{"formula": "ZnO", "case": "vacancy-Cu pair (V(O)–Cu(Zn)), charge +2, spin 1/2, about Cs symmetry, nucleus: Cu with 3 O at 1.85 to 1.89 Å, part of the defect and with the most spin", "xc": "PBEsol on HSE06 geometries", "remark": "transition-metal guests' couplings missed their lab check; the orbital term is left out, and may be large", "axial ⁶³Cu hyperfine coupling b (A∥ = a + 2b) [MHz]": -190}